Computed values

amorphous In-Ga oxide (In:Ga = 3:1), O atom (bonded to 2 In and 1 Ga; 3.75 Å from the defect) at interstitial H (charge -1; as H on metal; nearest metals Ga at 1.6 Å, Ga at 2.9 Å, In at 2.9 Å, In at 3.0 Å and Ga at 3.2 Å) / DFT-r2SCAN (remark: such values missed their lab check; a learned potential made the glass; usually not the lowest form at this charge) / C_Q(¹⁷O): 5.64 MHz / electric-field-gradient (EFG) asymmetry η: 0.53
amorphous mixed oxide of indium, gallium and zinc in the atomic proportions 3:2:1, Ga atom (bonded to 4 O at 1.83 to 1.89 Å) (the higher in coupling of 2 such), defect-free quenched configuration #7 / r²SCAN with semicore states (remark: such values missed their lab check; a learned potential made the glass) / C_Q(⁷¹Ga): 18.0 MHz
clean rutile TiO₂(110) surface, reaction Ti(tfac)3* + Htfac(g) → Ti(tfac)4* + H* (on O) (tfac = trifluoroacetylacetonate) at a top Ti atom (originally bonded to 5 O), 1.15 nm² surface cell / r²SCAN+rVV10 (remark: not checked against measurements; a state may be metastable; crowded by its periodic images; sensitive to the slab's thickness) / reaction energy of ligand uptake: -1.01 eV
amorphous In-Ga-Zn oxide (In:Ga:Zn = 2:1:3), O atom (of those within 4 Å) whose 1s level changes most at an O vacancy holding two H (charge 0) / LAK on r²SCAN geometries (remark: such values missed their lab check; a learned potential made the glass) / average magnitude of C_Q = e²qQ/h for ¹⁷O across 7 sites: 2.88 MHz / 7-site minimum of the magnitude of C_Q = eQV_zz/h for O-17: 1.22 MHz / 7-site maximum of the magnitude of C_Q = eQV_zz/h for O-17: 3.94 MHz / ¹⁷O C_Q magnitude std. dev. (1σ, 7 sites): 0.94 MHz
cubic silicon [Fd3̄m, no. 227], Li interstitial at the 90° Shockley partial dislocation, Burgers vector 1/6⟨112⟩, line along ⟨110⟩, glide plane (111), core structure: glide set, with the double-period reconstruction, one defect per 15.4 Å of line / DFT-r2SCAN (remark: this method missed its lab check) / defect–dislocation binding energy at E_F = E_V + 0.07 eV, positive for attraction: 0.33 eV / defect–dislocation binding energy at E_F = E_V + 0.59 eV, positive for attraction: 0.33 eV
hexagonal tantalum diboride [P6/mmm, no. 191], interstitial chlorine diffusion, direction of maximum diffusivity, only weakly anisotropic, in 1 bar Cl₂, extrapolated from the dilute limit ignoring compound formation / r²SCAN+rVV10 + harmonic transition-state theory on rescaled r²SCAN geometries and vibrations (remark: not checked against measurements; the real crystal is probably full of vacancies, unlike this ideal one; the small cell strains the interstitial, raising its energy; the small cell strains the saddle, raising its energy) / log10 P (permeability in atoms/m/s, T = 100 °C): -145.0 / log10 P (permeability in atoms/m/s, T = 400 °C): -72.8 / log10 P (permeability in atoms/m/s, T = 800 °C): -39.3
hexagonal vanadium nitride [P6̄m2, no. 187], interstitial manganese atom (Mnᵢ) / RPBE on r²SCAN geometries (remark: not checked against measurements) / Mn defect formation energy (reference: elemental bulk Mn): 7.43 eV
monoclinic HfO2 [P21/c], S on O's site next to Ta on Hf's site, charge -1, spin 1, on the O site with 3 Hf at a mean 2.08 Å, about C1 symmetry, nucleus: Hf with 7 O at 2.06 to 2.25 Å, 3.32 Å from the atom with the most spin / DD-PBE0 on HSE06 geometries / net unpaired spin inside the atomic Voronoi polyhedron: 0.018 electrons
alpha-quartz germanium dioxide [P3₁21, no. 152], nitrogen-for-oxygen substitution paired with a nitrogen-for-oxygen substitution (N_O–N_O), charge -1, spin 1/2, about C1 symmetry, nucleus: O with 2 Ge at 1.72 to 1.79 Å, 5.78 Å from the atom with the most spin / DD-PBE0 on HSE06 geometries (remark: this charge is never the stable one) / ¹⁷O isotropic hyperfine coupling constant: -5.63 MHz / ¹⁷O dipolar hyperfine coupling T (A∥ = a_iso + 2T): -0.72 MHz / oxygen-17 quadrupole coupling constant (QCC): -8.03 MHz / net unpaired spin inside the atomic Voronoi polyhedron: 0.004 electrons
wurtzite aluminum nitride [P6₃mc, no. 186], interstitial nitrogen paired with interstitial nitrogen (Nᵢ–Nᵢ), charge +1, spin 1/2, about C1 symmetry, nucleus: N with 2 N at 1.34 to 1.39 Å and 1 Al at 1.78 Å, part of the defect, 1.34 Å from the atom with the most spin / DD-PBE0 on HSE06 geometries / isotropic ¹⁴N hfcc: 20.0 MHz / ¹⁴N dipolar HFCC A_dip (A∥ = A_iso + 2A_dip): 19.7 MHz / ¹⁴N quadrupole coupling constant e²qQ/h: 4.68 MHz / net unpaired spin inside the atomic Voronoi polyhedron: 0.320 electrons
clean InAs(001)-β2(2×4), reaction HCl(g) → Cl* + H* (dissociative adsorption) at the two atoms of one dimer (bare As and bare As), the dimer is a top one, 2.96 nm² cell / r²SCAN+rVV10 / d(Cl–As) at the TS (bond formed): 3.26 Å / d(H–As) at the TS (bond formed): 1.54 Å / d(Cl–H) at the TS (bond cleaved): 2.10 Å / lower limit of the transition-state imaginary frequency: 494 cm-1
β-Si₃N₄(0001) surface with 6.0 NH₂/nm² and 6.0 NH/nm², reaction N-Zr(C5H5)(NMe2)2* + NH3 + NH3 → N-Zr(C5H5)(NH2)(NMe2)* + HNMe2 + NH3 (co-reactant's ligand exchange; following N-H* + ZrCp(NMe2)3 → N-Zr(C5H5)(NMe2)2* + HNMe2; the grafted Zr is bonded to one NH of the surface), 1.50 nm² supercell / rev-vdW-DF2//r²SCAN+rVV10 (remark: r2SCAN+rVV10 missed its lab check on barriers) / barrier height ΔE‡ referenced to the adsorbed reactant state: 0.69 eV / E(TS) − E(separated reactants): 0.12 eV / reverse barrier from the adsorbed products: 0.41 eV / overall barrier height including desorption, max(E_j − E_i) over all states i and later states j: 0.80 eV
3C-silicon carbide, interstitial hydrogen atom (Hᵢ), spin-polarized, total moment 1 μB at charge state 0 and 0 μB at charge state -1, not the lowest-energy structure but a metastable one at charge state 0 / DFT-r2SCAN (remark: one charge is never the lowest (negative U)) / ΔQ (0/-1): 0.88 amu^½ Å / largest atomic displacement between the 0 and -1 charge states: 0.07 Å
reactant complex of the gas-phase protolysis Ir(acac)(cod) + (CH3)3CNH2 → Ir((CH3)3CNH)(cod) + Hacac, singlet; Hacac: acetylacetone (enol), acac: acetylacetonate, cod: 1,5-cyclooctadiene / ωB97M-V//ωB97X-D3(BJ) (remark: not checked against measurements) / ΔH_298 with respect to the isolated reactants: -28.5 kJ mol⁻¹
In-Zn-O in the amorphous phase (In:Zn at. ratio 5:1), O atom (bonded to 4 In; 3.35 Å from the defect) at an O vacancy (charge 0; the missing O was bonded to 3 In; nearest metals In at 1.8 Å, In at 1.9 Å, In at 2.4 Å, Zn at 3.0 Å and In at 3.8 Å) / LAK on r²SCAN geometries (remark: such values missed their lab check; a learned potential made the glass; the sign means little, as η is near 1) / C_Q(¹⁷O): -2.54 MHz
α-cristobalite SiO2(101) with 4.9 single silanols per nm², reaction O-Hf(C5H5)2Me* + H2O → O-Hf(C5H5)2(OH)* + CH4 (co-reactant's ligand exchange; following O-H* + HfCp2Me2 → O-Hf(C5H5)2Me* + CH4; the grafted Hf is bonded to one O of the surface), 1.63 nm² cell / transition-state theory on HSE06-D3(BJ)//r²SCAN+rVV10 (remark: r2SCAN+rVV10 missed its lab check on barriers; the saddle may be that of another motion) / common logarithm of the barrier-crossing frequency per free site, in s⁻¹, from the gas at 1 Torr and 100 °C: -4.8 / common logarithm of the barrier-crossing frequency per free site, in s⁻¹, from the gas at 1 Torr and 200 °C: -3.4 / common logarithm of the barrier-crossing frequency per free site, in s⁻¹, from the gas at 1 Torr and 300 °C: -2.4 / common logarithm of the barrier-crossing frequency per free site, in s⁻¹, from the gas at 1 Torr and 400 °C: -1.8 / log10 k (s⁻¹) for barrier crossing from the adsorbed state, 100 °C: -1.7 / log10 k (s⁻¹) for barrier crossing from the adsorbed state, 200 °C: 1.4
bare GaN(10-10), surface N atom (bonded to 3 Ga, and to Ru of the adsorbate; 0.1 Å below the adsorbate-free surface's top heavy atom) beside reacted RuO4 (split into O3Ru (on Ga and N) and O (on Ga)), coverage 1.01 per nm² / r²SCAN ΔSCF on r²SCAN+rVV10 geometries (remark: its lab check passed, but had no case like this; other products may be lower) / binding energy E_b of the nitrogen 1s level with respect to the vacuum level of the surface without adsorbates (calibrated to one measured line): 401.61 eV / N 1s binding energy shift relative to the substrate peak: -0.18 eV / N 1s XPS shift due to initial-state effects, measured from the substrate's own peak: 0.02 eV / final-state component of the N 1s CLS (referenced to the substrate line): -0.20 eV
V-doped anatase TiO₂ (4 V on Ti sites and 1 Ti vacancy per 16 formula units), most stable arrangement identified, C2 cell fully relaxed at 0 GPa / DD-PBE0 on r²SCAN+rVV10 geometries (remark: not checked against measurements) / calculated band gap: 3.11 eV
rock-salt lead selenide [Fm3̄m, no. 225], interstitial boron atom (Bᵢ) / r²SCAN+rVV10 / QTAIM charge of the B atom with the defect in the +3 charge state: 0.66 e / QTAIM charge of the B atom with the defect in the +1 charge state: 0.52 e
antiferrodistortive strontium titanate, osmium-for-titanium substitution (Os_Ti), charge 0, spin 1, about C1 symmetry, nucleus: O with 1 Ti at 1.89 Å, 1 Os at 2.00 Å and 2 Sr at 2.69 to 2.70 Å, 2.0 Å from the atom with the most spin / PBEsol on HSE06 geometries (remark: some of the distortion may be the host's own) / ¹⁷O isotropic hyperfine coupling constant: 0.42 MHz / ¹⁷O dipolar hyperfine coupling T (A∥ = a_iso + 2T): -2.68 MHz / oxygen-17 quadrupole coupling constant (QCC): -3.25 MHz / net unpaired spin inside the atomic Voronoi polyhedron: 0.052 electrons
2H-WSe2 (P63/mmc) with Sb on 1% of the Se sites (3.2×10²⁰ cm⁻³), bulk layered crystal, periodic array of neutral dopants, at the undoped r2SCAN+rVV10 lattice, no spin-orbit coupling / r²SCAN on r²SCAN+rVV10 geometries (remark: the same calculation in HSE06 missed its lab check) / Drude effective mass for an equal density of holes in the rigid bands of the undoped host: 0.855 m0 / rigid-band unscreened plasma energy of the pristine host at equal hole density: 0.721 eV
O vacancy with 2 N in place of 2 O beside it near the interface of amorphous HfO2 on monolayer MoS2, depth in a-HfO₂ = 1.1 Å, relative to interface 1 / r²SCAN+rVV10 (remark: one site in one model; involves a charge at which two N have bonded as N2 or its anion; the defect moves or rebonds away from this site; includes a wider rearrangement of the stack; the same calculation in HSE06 missed its lab check) / Fermi level at the +6/+4 charge-state crossover, relative to the monolayer MoS₂ VBM: 1.13 eV / Fermi level at the +4/+3 charge-state crossover, relative to the monolayer MoS₂ VBM: 1.43 eV / Fermi level at the +3/0 charge-state crossover, relative to the monolayer MoS₂ VBM: 1.49 eV
gaseous TaCl2, name: tantalum dichloride / binary-encounter-Bethe (BEB) theory on G0W0 levels//ωB97X-D3(BJ) (remark: not checked against measurements; a ground state's spin is unsure) / total electron ionization (EI) cross-section maximum: 12.5 Å² / electron energy at the ionization cross section maximum: 64 eV
O diffusion along the coherent interface of Cu(111) with two sheets of h-BN, surface cell ratio 1:1, misorientation 0°, ε1 = 0.7% and ε2 = 0.7% in BN / r²SCAN+rVV10 (remark: the same calculation in r2SCAN missed its lab check; an idealized interface) / energy difference between substitutional O and the most stable state of O there: 1.17 eV / relative energy of interstitial O, referenced to the most stable O state there: 0.00 eV
amorphous mixed oxide of indium, gallium and zinc in the atomic proportions 10:1:1, O atom (bonded to 3 In and 1 Zn; 3.60 Å from the defect) at an O vacancy (charge 0; the missing O was bonded to 2 Ga and 1 Zn; nearest metals Ga at 1.5 Å, Ga at 1.7 Å, Zn at 2.1 Å, Ga at 3.2 Å and In at 3.5 Å) / DFT-r2SCAN (remark: not checked against measurements; a learned potential made the glass; it may ionize in a larger cell; with the core hole its sign may differ) / initial-state chemical shift of the O 1s binding energy from its mean in the defect-free film: 0.40 eV / ΔE_B(O 1s, initial state) with respect to the same site in the defect-free cell: 0.00 eV
amorphous mixed oxide of indium, gallium and zinc in the atomic proportions 2:1:2, O atom (bonded to 2 In and 2 Zn; 3.78 Å from the defect) at interstitial H (charge -1; as a hydroxyl; nearest metals In at 2.6 Å, In at 2.6 Å, Zn at 2.8 Å, In at 2.9 Å and Zn at 3.1 Å) / LAK on r²SCAN geometries (remark: such values missed their lab check; a learned potential made the glass; it may ionize in a larger cell; metals trap two of the electrons, and in HSE06 such forms are almost never as stable as charge +1) / C_Q(¹⁷O): 1.54 MHz
polar orthorhombic (Pca21) Hf0.5Zr0.5O2 with Ce on 12.5% of the cation sites, (001) film at -2% biaxial strain, one quasi-random Hf14Zr14Ce4O64 cell, uniform polarization reversal with oxygen crossing the cation planes, through Pbcm / r²SCAN+rVV10 (remark: not checked against measurements) / switching barrier E_b: 131.7 meV per formula unit / E_reversed − E_initial (dopants fixed in place): -0.1 meV per formula unit / spontaneous polarisation along c, taken as half the switched charge: 70.6 μC cm⁻²
Sb dopant at the coincident-lattice interphase boundary between Cu(111) and body-centred cubic Ta(110), minimum-energy site, one solute / 0.78 nm², 14:10 surface supercell match, θ = 10.2°, Ta strains 3.1% and -2.7% / DFT-r2SCAN (remark: an idealized interface, with no sites tried inside the Ta) / shortest Sb–Cu interatomic distance involving the solute: 2.57 Å / shortest Sb–Ta interatomic distance involving the solute: 2.76 Å / Q_Bader(Sb solute): -0.29 e / Voronoi volume of the Sb solute: 14.5 Å³
the reaction Si3H8* → SiH3SiH2SiH2* + H* on Si-terminated tetragonal MoSi2(112) precovered with 5.6 I per nm², 1.24 nm² cell / harmonic transition-state theory on rev-vdW-DF2 (remark: this method missed its lab check on clean surfaces' barriers; the barrier may be far too high, as the path may not begin at the reactant's lowest pose; the surface itself rearranges; the layer rearranges into a higher form than its reference, and a lower one may exist; the search may have missed a lower arrangement of the layer) / log10(reaction probability per collision from the gas) at 300 °C, site blocking by the layer ignored: -11.2
cubic rhodium aluminide [Pm3̄m, no. 221], P bound to the Rh vacancy, P coordinated by 8 Al and 6 Rh, vacancy formation energy included, P referenced to P2 gas and removed Rh to elemental Rh / DFT-r2SCAN (remark: not checked against measurements) / solution energy without ZPE correction: 2.87 eV / zero-point-corrected energy of solution ΔE_sol: 2.88 eV
near-interface V_As in a pseudomorphic In₀.₅Ga₀.₅As/InP(001) heterostructure, distance into In₀.₅Ga₀.₅As from interface 1: 0.8 Å, first coordination shell of 1 Ga and 3 In / TASK (remark: one site in one model; a metastable level in HSE06; the same calculation in HSE06 missed its lab check) / ε(+1/0) − E_VBM, In₀.₅Ga₀.₅As: 0.52 eV / ε(0/-1) − E_VBM, In₀.₅Ga₀.₅As: 0.49 eV
In-Ga-O in the amorphous phase (In:Ga at. ratio 1:1), O atom (bonded to 1 In and 2 Ga at 1.89 to 2.17 Å), defect-free quenched configuration #6 / r²SCAN with semicore states (remark: such values missed their lab check; a learned potential made the glass) / C_Q(¹⁷O): 4.09 MHz